The point defect Li(Cu) in infinite-layer SrCuO2 (P4/mmm, No. 123) (1 in 8) was studied in r2SCAN+rVV10 (remark: doubtful: the cells may be in different spin or electronic states, so their differences needn't come from the stated change), where its density of states within about 0.4 eV of the Fermi level equals 0.163 states/eV per atom.
the RhCu5(1 0 0) surface (Cmmm, No. 65) (5.5 Å film) was studied in HISS, where its theoretical band gap equals 0.0 eV.
Within r2SCAN, Zr2Nb3Fe (R-3m, No. 166) is found to have a density of states within about 0.4 eV of the Fermi level of 0.851 states/eV per atom.
Ge substituting for In (next to 4 Au, 3 Sb and 3 Sn) in Au4In3SnSb4 (Cm) (1 in 9) was studied in r2SCAN, where its substitution energy equals 0.9 eV.
Within optPBE-vdW, HfZr4CN4 (Imm2, No. 44) is found to have a density of states within about 0.2 eV of the Fermi level of 0.322 states/eV per atom.
The point defect Ga(Fe) (site 3 of 5) in Fe5Co3Pt8 (Pm, No. 6) (1 in 10) was studied in MACE-MPA-0 (machine-learned potential), where its substitution energy equals -0.6 eV.
Within PBEsol, Sr3In11 (C2/m) is found to have a density of states within about 0.4 eV of the Fermi level of 0.389 states/eV per atom.
Within HSE06, the point defect W(Sn) in Cu3Au-type Ni3Sn (1 in 8) is found to have a density of states within about 0.4 eV of the Fermi level of 0.287 states/eV per atom.